{"compound": "iron chromium iodide Fe2CrI8", "space_group": "Cm", "method": "r2SCAN+U+rVV10", "energy above the convex hull [meV/atom]": 96, "ρ_calc [g cm⁻³]": 4.80, "heat of formation with spin-orbit effects included [eV atom⁻¹]": -0.334}
{"compound": "In2SnI2Cl2", "space_group": "Immm", "method": "r2SCAN+rVV10", "energy above the convex hull [meV/atom]": 71, "crystal binding energy relative to isolated atoms [eV atom⁻¹]": 2.80, "ρ_calc [g cm⁻³]": 4.72, "heat of formation with spin-orbit effects included [eV atom⁻¹]": -0.746}